Computed values

Formula  System  Functional  Remark  Result
freestanding Hf<sub>0.5</sub>Zr<sub>0.5</sub>O<sub>2</sub> membrane with (011) faces and 8 cation layers, derived from the polar oIII polymorph (Pca2_1)  polar axis along c, alternating Hf and Zr planes, 1 H<sub>2</sub>O adsorbed on each surface and 1 H⁺ transferred from the positive to the negative surface per 37 Å² cell  r2SCAN+rVV10  not checked against measurements  spacing between cation layers 1 and 2 (counted from the polarization's positive face) 1.386 Å; spacing between cation layers 2 and 3 (counted from the polarization's positive face) 1.979 Å; spacing between cation layers 3 and 4 (counted from the polarization's positive face) 1.723 Å; spacing between cation layers 4 and 5 (counted from the polarization's positive face) 1.835 Å; spacing between cation layers 5 and 6 (counted from the polarization's positive face) 1.743 Å; spacing between cation layers 6 and 7 (counted from the polarization's positive face) 1.856 Å
a free-standing (111) film of 8 cation layers cut from polar orthorhombic (Pca21) ZrO2  polar axis c, with 1 × (OH⁻ added on the positive face and H⁺ added on the negative face) per 46 Å² cell  r2SCAN+rVV10  not checked against measurements  spacing between cation layers 1 and 2 (counted from the polarization's positive face) 2.975 Å; spacing between cation layers 2 and 3 (counted from the polarization's positive face) 2.958 Å; spacing between cation layers 3 and 4 (counted from the polarization's positive face) 2.964 Å; spacing between cation layers 4 and 5 (counted from the polarization's positive face) 2.966 Å; spacing between cation layers 5 and 6 (counted from the polarization's positive face) 2.966 Å; spacing between cation layers 6 and 7 (counted from the polarization's positive face) 2.971 Å
a free-standing (110) film of 5 cation layers cut from polar orthorhombic (Pmn21) HfO2  indexed on a 3.4 × 5.1 × 3.8 Å cell, with 4 H2O taken up on each face per 47 Å² cell  r2SCAN+rVV10  not checked against measurements  spacing between cation layers 1 and 2 (counted from the surface, mean of both faces) 2.822 Å; spacing between cation layers 2 and 3 (counted from the surface, mean of both faces) 2.841 Å
6-cation-layer α-Ga<sub>2</sub>O<sub>3</sub>(11-20) slab (corundum, R-3c) in vacuum  Miller indices referred to a 5.0 × 5.0 × 13.4 Å cell, 2 H<sub>2</sub>O adsorbed per 39 Å² surface cell on each side  r2SCAN+rVV10  not checked against measurements  spacing between cation layers 1 and 2 (counted from the surface, mean of both faces) 2.513 Å; spacing between cation layers 2 and 3 (counted from the surface, mean of both faces) 2.493 Å; spacing between cation layers 3 and 4 (counted from the surface, mean of both faces) 2.496 Å
a free-standing (110) film of 4 cation layers cut from rutile (P42/mnm) TiO2  at -2% biaxial strain, bare  r2SCAN+rVV10  not checked against measurements  spacing between cation layers 1 and 2 (counted from the surface, mean of both faces) 3.275 Å; spacing between cation layers 2 and 3 (counted from the surface, mean of both faces) 3.421 Å
8-cation-layer α-Al<sub>2</sub>O<sub>3</sub>(0001) slab (corundum, R-3c) in vacuum  orientation given for a 4.8 × 4.8 × 13.0 Å bulk cell, top and bottom each with 1 × (O exchanged for 2 F) per 20 Å²  r2SCAN+rVV10  not checked against measurements  spacing between cation layers 1 and 2 (counted from the surface, mean of both faces) 2.008 Å; spacing between cation layers 2 and 3 (counted from the surface, mean of both faces) 2.221 Å; spacing between cation layers 3 and 4 (counted from the surface, mean of both faces) 2.156 Å; spacing between cation layers 4 and 5 (counted from the surface, mean of both faces) 2.158 Å